DFT (PBEsol) run on L21 Co₂FeAl, As dopant on an Al site, 1 in 8 finished: density of states within about 0.4 eV of the Fermi level = 0.582 states/eV per atom, spin polarisation near the Fermi level = -29.29 %, net spin moment of the cell = 41.02 μB, largest spin moment on one atom = 2.776 μB
optB88-vdW run on Sc2PtPd (P4/mmm), neutral Pd-on-Pt antisite, 32-atom cell finished: density of states within about 0.4 eV of the Fermi level = 0.697 states/eV per atom
HSE06 hybrid DFT run on Li1 W15 (Cmmm, no. 65), middle pair (remark: doubtful: it includes the strain energy of another functional's geometry) finished: interaction energy of the pair (negative for attraction) = 0.315 eV
r2SCAN meta-GGA run on In1 Mn1 Sc1 Se3(110) surface (Cmcm, no. 63), 7.4 Å film (remark: not the ground state) finished: electron affinity = 4.47 eV
DFT (PBEsol) run on F6 Mg1 V1 (R-3, no. 148), Cl dopant on a F site, 1 in 24 finished: spin polarisation near the Fermi level = 99.47 %, net spin moment of the cell = 4 μB, largest spin moment on one atom = 0.856 μB
HSE06 hybrid DFT run on Ru2Ta2C3 (P-1) finished: volume = 11.6 Å³ per atom
DFT-LDA run on Al2 C2 Nb1 Zr3 (P3m1, no. 156) finished: density of states within about 0.4 eV of the Fermi level = 0.420 states/eV per atom
r2SCAN meta-GGA run on Hg1 Pb2 Sr4(10-11) surface (R-3m, no. 166), 9.6 Å film finished: calculated band gap = 0.00 eV
HSE06 hybrid DFT run on Ge1 La1 N1 Ru2(100) surface (Cmcm, no. 63), 7.9 Å film finished: calculated band gap = 0.00 eV
TM run on ordered Mg₀.₂₅Cd₀.₇₅O (Cmmm, no. 65), neutral H in an interstitial position, 32-atom cell, from the pure elements finished: defect formation energy = 0.87 eV
HSE06 hybrid DFT run on Hf3 Ni2 Ta1(110) surface (Fmm2, no. 42), 8.8 Å film (remark: doubtful: it includes the strain energy of another functional's geometry) finished: surface energy = 2.23 J/m²
DFT (PBEsol) run on ordered ScTa₀.₅Nb₀.₅Ge, thin film exposing the (001) face, about 15 Å thick, with Ti for the outermost Sc finished: work function = 3.71 eV
DFT-LDA run on Ag1 Rh1 Te4 (P2/m, no. 10), neutral Te-site vacancy (3-fold site), 24-atom cell finished: density of states within about 0.4 eV of the Fermi level = 0.445 states/eV per atom
HSE06 hybrid DFT run on Ge2 Ru2 Sc1 (I4/mmm, no. 139), neutral Ru-site vacancy, 25-atom cell, from the pure elements (remark: doubtful: it includes the strain energy of another functional's geometry) finished: defect formation energy = 1.56 eV
HSE06 hybrid DFT run on La₄Ni₃O₈ (La438) (I4/mmm, no. 139), vanadium dopant on a Ni site (site 1 of 2), 1 in 6 finished: density of states within about 0.4 eV of the Fermi level = 0.047 states/eV per atom, spin polarisation near the Fermi level = 91.80 %, net spin moment of the cell = 7 μB, largest spin moment on one atom = 1.883 μB
AM05 run on ordered In₀.₈Ga₀.₂P₀.₈As₀.₂ (Imm2, no. 44) finished: calculated band gap = 0.61 eV
DFT (PBEsol) run on wurtsalt ZnZrN₂(11-20) surface (P3m1, no. 156), 4.9 Å film finished: surface energy = 1.67 J/m²
HISS run on ordered Hf₁.₅Zr₀.₅N (C2/m, no. 12) finished: density of states within about 0.4 eV of the Fermi level = 0.458 states/eV per atom
DFT (PBEsol) run on Ca2ZrSnN4 (P2/m), neutral Ca vacancy (site 1 of 2), 32-atom cell (remark: doubtful: the moment doesn't fit the electron count, so bands are partly filled on this k-mesh) finished: calculated widest gap near the Fermi level = 1.284 eV, calculated gap between filled and empty levels = 0.000 eV
DFT (PBEsol) run on As4 Pd3 Sr2 Ti1 (P-4m2, no. 115) finished: density of states within about 0.4 eV of the Fermi level = 0.470 states/eV per atom, shear modulus (Hill average) = 32.16 GPa, Young's modulus (Hill average) = 86.89 GPa, elastic constant C11 = 137.9 GPa, elastic constant C12 = 65.20 GPa, elastic constant C13 = 83.17 GPa
HSE06 hybrid DFT run on Co2 Fe1 W1 (P4/mmm, no. 123) finished: density of states within about 0.4 eV of the Fermi level = 0.292 states/eV per atom
HISS+SOC run on Br1 Rh1 Te1 (C2/m, no. 12), 2D slab, 2 layers finished: calculated band gap = 2.06 eV
rev-vdW-DF2 run on ordered Sn₀.₃₇₅Ge₀.₆₂₅Se₀.₂₅Te₀.₇₅ (Cm, no. 8), neutral Se-on-Sn antisite defect (site 1 of 3), 48-atom cell, from the pure elements (remark: doubtful: it includes the strain energy of another functional's geometry) finished: defect formation energy = 1.52 eV
WC run on Cu1 Ge1 Sr1 (P-6m2, no. 187), neutral He in an interstitial position, 24-atom cell, from the pure elements finished: defect formation energy = 0.93 eV
PET-OMAD-S (machine-learned potential) run on ordered Mg₀.₅Cd₀.₅S₀.₅Se₀.₅ (Pm, no. 6), Cl dopant on a S site (next to 3 Cd and 1 Mg), 1 in 8 finished: substitution energy = 0.13 eV
rMS-RPBEl run on Cu3 Sb1 Se4 (I-42m, no. 121), Ag dopant on a Sb site, 1 in 4 finished: density of states within about 0.4 eV of the Fermi level = 0.458 states/eV per atom
r2SCAN meta-GGA run on Pd7InGe2 (Fmmm), Sb substituting for Ge, 1 in 6 finished: density of states within about 0.4 eV of the Fermi level = 0.321 states/eV per atom
r²SCAN+D3(BJ)-ATM run on Au4 Cu1 Ga1(010) surface (Cmmm, no. 65), 5.4 Å film (remark: doubtful: the k-mesh, or the interpolation on it, may be too coarse) finished: work function = 4.67 eV
r²SCAN+SOC run on Au5 Ca6 Pd1(010) surface (Cmmm, no. 65), 7.5 Å film (remark: doubtful) finished: density of states within about 0.2 eV of the Fermi level = 0.527 states/eV per atom
r2SCAN meta-GGA run on Al1 Ge1 P1 (P3m1, no. 156) finished: hole mass (harmonic mean over directions) = 0.181 m_e
vdW-DF run on CaC₄O₄ (calcium squarate) (I4₁/amd, no. 141), neutral C-site vacancy (2-fold site), 36-atom cell finished: calculated widest gap near the Fermi level = 1.438 eV, calculated gap between filled and empty levels = 1.438 eV
DFT (PBEsol) run on C2 Ga2 Mo1 Ta3 (P3m1, no. 156) finished: volume = 13.8 Å³ per atom